DFT results

We ran HSE06+D3(BJ) on a two-dimensional crystal of Re2SSeTe2 (space group P-1, #2) (1 layer) and found that its E_vac − E_VBM is 5.41 eV.

When a two-dimensional crystal of PH4I (space group P4/nmm, #129) (1 layer) is calculated with TASK, the E_vac − E_VBM is 6.45 eV.